DFT results

GW (G0W0 from r2SCAN) predicts that CsLiMnTe$_{2}$ [#119] (+0.8% biaxial strain in the (001) plane) (remark: not the ground state) has a theoretical E$_{g}$ of 2.96 eV.